{"compound": "Mo(CH₂CHCH₂)(CH₂CHCH)* → Mo(CH₂CHCH₂)* + CH₂CHCH* on Mo(110)", "method": "optB88-vdW//rev-vdW-DF2", "remark": "this method puts whole depositions too far uphill", "ΔE_rxn (species adsorbed separately) [eV]": -0.02}
{"compound": "reaction Ru(cymene)(tmm)* + O* → Ru(cyclo[C(CH(CH3)2)CHCHC(CH2)CHCH])(tmm)* + OH* on Ru(0001)", "system": "cymene: p-cymene, tmm: trimethylenemethane", "method": "RPBE//rev-vdW-DF2", "remark": "this method puts whole depositions too far uphill", "ΔE_rxn (species adsorbed separately) [eV]": -1.60}
{"compound": "reaction H₂O* + I* → HI* + OH* on the Al/Sc-terminated Al₃Sc(111) surface", "method": "r2SCAN+rVV10//rev-vdW-DF2", "remark": "not checked against measurements", "ΔE_rxn (species adsorbed separately) [eV]": 0.71}
{"compound": "elementary step HCOO* + * → HCO* + O* on Rh(211)", "method": "r2SCAN+rVV10//rev-vdW-DF2", "remark": "not checked against measurements; the slab's lower magnetic state isn't used", "ΔE_rxn (species adsorbed separately) [eV]": 0.30}
{"compound": "the reaction Al(CH3CH(CH2)CH3)3F* → Al(CH3CH(CH2)CH3)3* + F* on Al-terminated Al3Ti(110)", "method": "rev-vdW-DF2", "remark": "this method puts whole depositions too far uphill", "ΔE_rxn (species adsorbed separately) [eV]": 0.52}
{"compound": "the reaction Al(N(CH3)2)2(acac)* → Al(N(CH3)2)(acac)* + N(CH3)2* on Al/Co-terminated CoAl(110)", "system": "acac: acetylacetonate", "method": "rev-vdW-DF2", "remark": "this method puts whole depositions too far uphill", "ΔE_rxn (species adsorbed separately) [eV]": -0.16}
{"compound": "elementary step CH₃N(CH₂)CH₃* + * → CH₃N(CH)CH₃* + H* on W(110)", "method": "RPBE//rev-vdW-DF2", "remark": "not checked against measurements", "ΔE_rxn (species adsorbed separately) [eV]": -0.47}
{"compound": "the reaction Ir(cyclo[CCH2CH2CHCHCH2CH2CH])* → Ir* + cyclo[CCH2CH2CHCHCH2CH2CH]* on Ir(211)", "method": "RPBE//rev-vdW-DF2", "remark": "this method puts whole depositions too far uphill", "ΔE_rxn (species adsorbed separately) [eV]": 0.52}
{"compound": "Si₂N₂O in non-crystalline form", "system": "reaction Si-O + H2O → Si-OH + H-O of one molecule with one Si-O bond, for one 1.63 Å Si–O bond selected for low transition-state energy, attacked Si coordinated by 3 O and 1 N, leaving O by 2 Si, Si–O–Si angle 122°", "method": "r2SCAN+rVV10", "remark": "this method missed its lab check on reaction energies; a learned potential made the glass; the attacked bond doesn't fully break", "product-state energy with the free molecule plus empty glass as the zero of energy (negative = more stable) [eV]": -0.59}
{"compound": "Si(110) with H termination away from the reaction site", "system": "reaction Ge2H5* → GeH* + GeH4(g) (elimination from an adsorbed fragment; the group's GeH3 leaves with one of its own H atoms) at two bonded surface atoms (Si-Ge2H5 and Si-H), lateral cell area of 1.25 nm²", "method": "r2SCAN+rVV10", "remark": "not checked against measurements", "energy of reaction to the separated products [eV]": 1.69, "reaction energy to the adsorbed products, before desorption [eV]": 1.39, "ΔE_des of the gaseous product [eV]": 0.30}
{"compound": "CH₃CH(ads) → CH₃(ads) + CH(ads) on hexagonal MoSi₂(10-11) (Si termination)", "method": "optB88-vdW//rev-vdW-DF2", "remark": "not checked against measurements", "ΔE_rxn (species adsorbed separately) [eV]": 0.02}
{"compound": "bare (100) face of TiN", "system": "reaction MoO2Br2 → MoO2Br* + Br* at a full inhibitor layer of butanethiol (bound by BuSH → C4H9S* + ½ H2; 5.6 per nm²), slab cell with a surface area of 1.78 nm²", "method": "optB88-vdW//r2SCAN+rVV10", "remark": "not checked against measurements; other bonds change too; the inhibitors move aside, over an unknown barrier; the reference layer relaxed to a lower form", "ΔE_rxn (separated reactants → adsorbed products) [eV]": -1.03}